Within MACE-MPA-0 (machine-learned potential), TiNb$_2$GaC$_3$ (R3m, #160) (remark: doubtful: the cell is unstable against strain in DFT) is found to have a c$_{11}$ of 271.1 GPa, a c$_{12}$ of 190.8 GPa, a c$_{13}$ of 145.6 GPa, a c$_{33}$ of 212.0 GPa and a c$_{44}$ of 10.30 GPa.
PbTl$_2$Se$_2$O$_8$ (R-3m, #166) was studied in SevenNet-l3i5 (machine-learned potential), where its c$_{11}$ equals 32.65 GPa, its c$_{12}$ equals 34.82 GPa, its c$_{13}$ equals 10.78 GPa, its c$_{33}$ equals 21.72 GPa and its c$_{44}$ equals 5.43 GPa.
YInSc$_2$Te$_2$ (P4mm, #99) was studied in PBEsol (remark: doubtful: the cell is unstable against strain in DFT), where its c$_{11}$ equals 50.16 GPa, its c$_{12}$ equals 68.17 GPa, its c$_{13}$ equals 47.02 GPa, its c$_{33}$ equals 91.73 GPa and its c$_{44}$ equals -90.76 GPa.
Within PET-OMAD-S (machine-learned potential), AgInSn (R-3m, #166) is found to have a c$_{11}$ of 67.75 GPa, a c$_{12}$ of 55.51 GPa, a c$_{13}$ of 47.28 GPa, a c$_{33}$ of 63.95 GPa and a c$_{44}$ of 3.45 GPa.
Within PET-OMAD-S (machine-learned potential), YCu$_3$Sb$_2$ (P-3m1, #164) (remark: doubtful: the cell is unstable against strain in DFT) is found to have a c$_{11}$ of 150.4 GPa, a c$_{12}$ of 82.99 GPa, a c$_{13}$ of 60.79 GPa, a c$_{33}$ of 107.6 GPa and a c$_{44}$ of -29.07 GPa.
Within PET-OMat-S (machine-learned potential), AuNiP (P4/nmm, #129) (remark: doubtful: the cell is unstable against strain in DFT) is found to have a c$_{11}$ of 135.9 GPa, a c$_{12}$ of 90.17 GPa, a c$_{13}$ of 99.03 GPa, a c$_{33}$ of 178.7 GPa and a c$_{44}$ of -52.56 GPa.
Within HSE03, Nb$_3$FeRh$_2$ (P4/mmm, #123) (remark: doubtful) is found to have a c$_{11}$ of 221.8 GPa, a c$_{12}$ of 207.0 GPa, a c$_{13}$ of 197.8 GPa, a c$_{33}$ of 268.2 GPa and a c$_{44}$ of -1446 GPa.
NaInI$_4$ (sodium tetraiodoindate) (I-4, #82) was studied in PET-OMat-S+D3(BJ) (machine-learned potential), where its c$_{11}$ equals 5.30 GPa, its c$_{12}$ equals 4.75 GPa, its c$_{13}$ equals 5.07 GPa, its c$_{33}$ equals 3.83 GPa and its c$_{44}$ equals 2.23 GPa.
MgPtRhIn (F-43m, #216) was studied in PET-OMAD-S (machine-learned potential), where its c$_{11}$ equals 134.4 GPa, its c$_{12}$ equals 152.0 GPa and its c$_{44}$ equals 88.30 GPa.
YCuZn$_4$ (R3m, #160) was studied in SevenNet-l3i5 (machine-learned potential) (remark: doubtful: the cell is unstable against strain in DFT), where its c$_{11}$ equals 69.88 GPa, its c$_{12}$ equals 80.58 GPa, its c$_{13}$ equals 62.00 GPa, its c$_{33}$ equals 110.3 GPa and its c$_{44}$ equals 3.47 GPa.
Ta$_2$AgCu (P4mm, #99) was studied in PBEsol (remark: doubtful: the cell is unstable against strain in DFT), where its c$_{11}$ equals 168.5 GPa, its c$_{12}$ equals 218.5 GPa, its c$_{13}$ equals 135.8 GPa, its c$_{33}$ equals 268.7 GPa and its c$_{44}$ equals 82.92 GPa.
Within LDA, LiPbSb (F-43m, #216) (remark: doubtful: the cell is unstable against strain in DFT) is found to have a c$_{11}$ of 38.48 GPa, a c$_{12}$ of 31.55 GPa and a c$_{44}$ of -7.18 GPa.
Within MACE-MPA-0 (machine-learned potential), Cu$_3$In$_4$ (R-3m, #166) (remark: doubtful: the cell is unstable against strain in DFT) is found to have a c$_{11}$ of 79.09 GPa, a c$_{12}$ of 67.31 GPa, a c$_{13}$ of 54.63 GPa, a c$_{33}$ of 83.68 GPa and a c$_{44}$ of 7.43 GPa.
Within PBEsol, KCaP (P-62m, #189) (remark: doubtful: the cell is unstable against strain in DFT) is found to have a c$_{11}$ of 23.72 GPa, a c$_{12}$ of 62.25 GPa, a c$_{13}$ of 18.55 GPa, a c$_{33}$ of 62.79 GPa and a c$_{44}$ of 11.68 GPa.
Within PET-MAD-S 1.6 (machine-learned potential), LiZn$_2$GaMg (I-4m2, #119) (remark: doubtful: the cell is unstable against strain in DFT) is found to have a c$_{11}$ of 24.26 GPa, a c$_{12}$ of 74.63 GPa, a c$_{13}$ of 35.57 GPa, a c$_{33}$ of 102.6 GPa and a c$_{44}$ of 17.14 GPa.
Within PBEsol, TaAu (P4/nmm, #129) (remark: doubtful: the cell is unstable against strain in DFT) is found to have a c$_{11}$ of 205.8 GPa, a c$_{12}$ of 278.4 GPa, a c$_{13}$ of 164.2 GPa, a c$_{33}$ of 336.6 GPa and a c$_{44}$ of 87.41 GPa.